Computed values

Task: estimate the HSE06 ΔSCF on r2SCAN geometries result for the B-Li pair (BMg–LiMg) in rock salt magnesium oxide (charge 0, atom: Li with 6 O at 2.00 to 2.24 Å and 1 B at 2.43 Å, part of the defect) (remark: such values missed their lab check, which had only other elements).
Answer: Li 1s BE shift referenced to the lithium-on-magnesium defect with charge -1 0.62 eV

Task: estimate the r2SCAN ΔSCF result for the Li-Li pair (Li_{Ga}–Liᵢ) in wurtzite gallium nitride (charge -1, atom: Li with 4 N at 1.85 to 2.23 Å and 1 Li at 1.92 Å, part of the defect) (remark: such values missed their lab check, which had only other elements).
Answer: Li 1s BE shift referenced to the lithium-on-gallium defect with charge -2 1.12 eV, initial-state contribution to the Li 1s core-level shift relative to substitutional Li on the Ga site in charge state -2 1.27 eV and Li 1s XPS shift due to final-state effects (referenced to lithium substituting for gallium in the -2 charge state) -0.15 eV

Task: estimate the HSE06 ΔSCF on r2SCAN geometries result for the F-Li pair (FO–LiGa) in beta-gallium oxide in C2/m (charge -1, on the O site with 3 Ga at 1.84 to 1.94 Å and the Ga site with 4 O at 1.84 to 1.87 Å, atom: Li with 3 O at 1.84 to 1.90 Å and 1 F at 1.98 Å, part of the defect) (remark: such values missed their lab check, which had only other elements).
Answer: Li 1s BE shift referenced to the lithium-on-gallium defect with charge -2 0.07 eV